First-principles data

Calculations on the V_Sc⁰ defect in Sc₂Co₃Pt (space group P6₃/mmc, no. 194) (relative to the pure elements, supercell of 36 atoms) with PET-OMat-S (machine-learned potential) yield an energy of formation of 2.46 eV. Calculations on the V_Hf⁰ defect (site 1 of 4) in Hf₆Zr₂CN₇ (space group Pmmm, no. 47) (relative to the pure elements, supercell of 32 atoms) with DFT-LDA (remark: doubtful: it includes the strain energy of another functional's geometry) yield an energy of formation of 3.63 eV. Calculations on the V_B⁰ defect in CsB₃H₃ (space group Fm-3m, no. 225) (relative to the pure elements, supercell of 28 atoms) with PET-OMat-S (machine-learned potential) yield an energy of formation of 2.64 eV. Calculations on a neutral N interstitial in Sc8C3Se3O (space group R-3m) (30-atom cell, from the pure elements) with r2SCAN meta-GGA yield an energy of formation of -3.51 eV. With r2SCAN meta-GGA, we obtain for the V_Ba⁰ defect (site 2 of 2) in Ba₂LaYSe₄ (space group P2/m, no. 10) (relative to the pure elements, supercell of 32 atoms) an energy of formation of 1.89 eV. Calculations on a neutral Ge vacancy (next to 2 Ge and 2 Si) in SiGe (space group Imm2) (32-atom cell, Ge-rich) with rVV10 (remark: doubtful: it includes the strain energy of another functional's geometry) yield an energy of formation of 2.11 eV. Calculations on the Siᵢ⁰ defect in Ca₂Pd₄Ge₃Si (space group P-4m2, no. 115) (relative to the pure elements, supercell of 30 atoms) with HSE06 hybrid DFT (remark: doubtful: it includes the strain energy of another functional's geometry) yield an energy of formation of 1.47 eV. Calculations on the Ag_Al⁰ defect (site 1 of 2) in Ag₂Al (space group P-62m, no. 189) (Al-rich environment, 27 atoms per supercell) with HSE06 hybrid DFT (remark: doubtful: it includes the strain energy of another functional's geometry) yield an energy of formation of 0.07 eV. With vdW-DF2, we obtain for the V_Zn⁰ defect (site 3 of 3) in La₂AgZn₄Ge₃ (space group P-4m2, no. 115) (relative to the pure elements, supercell of 30 atoms) (remark: doubtful: it includes the strain energy of another functional's geometry) an energy of formation of -0.51 eV. With HSE06 hybrid DFT, we obtain for the Zn_Pd⁰ defect (site 3 of 5) in ScPd₁₄Zn (space group P4/mmm, no. 123) (relative to the pure elements, supercell of 32 atoms) (remark: doubtful: it includes the strain energy of another functional's geometry) an energy of formation of -1.59 eV. Calculations on the V_Ag⁰ defect in Mg₂YAg (space group F-43m, no. 216) (relative to the pure elements, supercell of 32 atoms) with MS-PBEl (remark: doubtful: it includes the strain energy of another functional's geometry) yield an energy of formation of 1.84 eV. With r2SCAN meta-GGA, we obtain for the Asᵢ⁰ defect in In₇GaAs₅Sb₃ (space group R3m, no. 160) (relative to the pure elements, supercell of 48 atoms) an energy of formation of 2.47 eV. With SevenNet-l3i5 (machine-learned potential), we obtain for the V_Au⁰ defect in Mg₄Au₂Zn (space group R-3m, no. 166) (relative to the pure elements, supercell of 28 atoms) an energy of formation of 1.92 eV. Calculations on the V_In⁰ defect (site 4 of 7) in In₇As₅Sb₂ (space group Cm, no. 8) (relative to the pure elements, supercell of 42 atoms) with r2SCAN meta-GGA (remark: doubtful) yield an energy of formation of 2.38 eV. Calculations on the V_Cs⁰ defect in Cs₂IrF₆ (space group Fm-3m, no. 225) (relative to the pure elements, supercell of 36 atoms) with DFT (PBEsol) yield an energy of formation of 4.28 eV. Calculations on the V_Te⁰ defect (site 1 of 2) in Zn₄SSeTe₂ (space group I-4, no. 82) (relative to the pure elements, supercell of 32 atoms) with HSE06 hybrid DFT (remark: doubtful: it includes the strain energy of another functional's geometry) yield an energy of formation of 3.16 eV. With optB88-vdW, we obtain for the Cᵢ⁰ defect in AlB2-type NbB₂ (Nb-rich environment, 24 atoms per supercell) (remark: doubtful: it includes the strain energy of another functional's geometry) an energy of formation of 6.39 eV. With DFT (PBEsol), we obtain for the V_Ba⁰ defect (site 2 of 2) in Ba₃Sc₂TaO₉ (space group P-3m1, no. 164) (relative to the pure elements, supercell of 30 atoms) an energy of formation of 9.37 eV. Calculations on the V_Mo⁰ defect (site 3 of 3) in WMo₃S₂Te₆ (space group Cm, no. 8) (relative to the pure elements, supercell of 24 atoms) with DFT-LDA (remark: doubtful: it includes the strain energy of another functional's geometry) yield an energy of formation of 3.10 eV. Calculations on the Hf_Ti⁰ defect (site 1 of 3) in Ti₅Hf₂C₂N₅ (space group C2/m, no. 12) (relative to the pure elements, supercell of 42 atoms) with r2SCAN meta-GGA (remark: doubtful) yield an energy of formation of 0.04 eV. Calculations on a neutral V-on-Bi antisite (site 2 of 2) in Bi4V2O11 (space group P-1) (34-atom cell, from the pure elements) with DFT-LDA (remark: doubtful: it includes the strain energy of another functional's geometry) yield an energy of formation of -1.45 eV. With r2SCAN meta-GGA, we obtain for the Cuᵢ⁰ defect in Co₄B₆O₁₃ (space group I-43m, no. 217) (relative to the pure elements, supercell of 46 atoms) (remark: not the ground state) an energy of formation of 2.51 eV. Calculations on the V_Se⁰ defect (next to 1 Ag and 3 Sn) in Ag₂CoSn₃Se₈ (space group R-3m, no. 166) (relative to the pure elements, supercell of 28 atoms) with r2SCAN meta-GGA (remark: doubtful: it includes the strain energy of another functional's geometry) yield an energy of formation of 1.52 eV. Calculations on the V_Mo⁰ defect (site 1 of 3) in NbW₆Mo₅ (space group Immm, no. 71) (relative to the pure elements, supercell of 24 atoms) with PET-OMat-S (machine-learned potential) yield an energy of formation of 3.82 eV.